Simulation summary

stannite CuZn<sub>2</sub>GaSe<sub>4</sub>, 300 K by r²SCAN → frequency below which heat is carried in 100 nm grains (50%) 52 cm-1, frequency below which heat is carried in 100 nm grains (90%) 108 cm-1
K2HfF6 (space group C2/c), electrons by r2SCAN + spin-orbit coupling (remark: The electrons are so heavy that they may hop rather than move in bands, which the calculation assumes) → Seebeck coefficient at 600 K (doping 1e+18 per cm³) -784 μV/K, Seebeck coefficient at 600 K (doping 1e+19 per cm³) -585 μV/K, Seebeck coefficient at 600 K (doping 1e+20 per cm³) -387 μV/K, Seebeck coefficient at 600 K (doping 1e+21 per cm³) -190 μV/K